[DFT-r2SCAN] orthorhombic NbRuIrCo (Pmmm), (001)-plane biaxial strain: +0.8%: longest center-to-vertex distance in the Nb coordination polyhedron = 2.705 angstrom, lattice strain perpendicular to the (001) planes = -0.726 %
[DFT-HSE06] AlNbO4 (Cmmm), -3% uniaxial strain along [100]: longest center-to-vertex distance in the Nb coordination polyhedron = 1.982 angstrom, mean transverse normal strain = 0.281 %
[DFT-r2SCAN] triclinic Ba₂Ga₂TaNbO₁₀ (P1̄), (001)-plane biaxial strain: +1.2%: longest center-to-vertex distance in the Nb coordination polyhedron = 2.016 angstrom, lattice strain perpendicular to the (001) planes = -0.714 %
[r2SCAN+rVV10] orthorhombic NbReMo₂Se₈ (Pmm2), (010)-plane biaxial strain: -1.5%: longest center-to-vertex distance in the Nb coordination polyhedron = 2.559 angstrom, lattice strain perpendicular to the (010) planes = 0.522 %
[DFT-r2SCAN] orthorhombic NbMo₂Si₆ (C222), (001)-plane biaxial strain: -1%: longest center-to-vertex distance in the Nb coordination polyhedron = 2.692 angstrom, lattice strain perpendicular to the (001) planes = 0.455 %
[DFT-r2SCAN] orthorhombic NbPt (Amm2), uniaxially strained by +1% along [001]: longest center-to-vertex distance in the Nb coordination polyhedron = 3.098 angstrom
[DFT-r2SCAN] R-diniobium pentoxide, uniaxially strained by -3% along [001]: longest center-to-vertex distance in the Nb coordination polyhedron = 2.216 angstrom, mean transverse normal strain = 0.533 %
[DFT-r2SCAN] orthorhombic Nb₅Pd (Cmmm), (010)-plane biaxial strain: -2%: longest center-to-vertex distance in the Nb coordination polyhedron = 3.326 angstrom, lattice strain perpendicular to the (010) planes = 2.172 %
[DFT-r2SCAN] orthorhombic Ta₂NbSi (Ama2), (010)-plane biaxial strain: +0.5%: longest center-to-vertex distance in the Nb coordination polyhedron = 3.165 angstrom, lattice strain perpendicular to the (010) planes = -0.496 %
[DFT-r2SCAN] NbTaV (Imma): longest center-to-vertex distance in the Nb coordination polyhedron = 3.264 angstrom
[DFT-r2SCAN] orthorhombic Nb₃V₂Cr (Cmmm), (001)-plane biaxial strain: +3.6%: longest center-to-vertex distance in the Nb coordination polyhedron = 3.350 angstrom, lattice strain perpendicular to the (001) planes = -3.650 %
[DFT-r2SCAN] Zr2TaNbGe2 (Immm), -1.5% biaxial strain in the (001) plane: longest center-to-vertex distance in the Nb coordination polyhedron = 2.786 angstrom, lattice strain perpendicular to the (001) planes = 0.788 %
[r2SCAN+D3(BJ)] PdNb2S4Se2 (C2/m), +1% uniaxial strain along [010]: longest center-to-vertex distance in the Nb coordination polyhedron = 2.627 angstrom, mean transverse normal strain = -0.187 %
[r2SCAN+rVV10] monoclinic TlNbOBr₄ (C2), at a pressure of 1 GPa: longest center-to-vertex distance in the Nb coordination polyhedron = 1.772 angstrom, dilatation ΔV/V = -4.161 %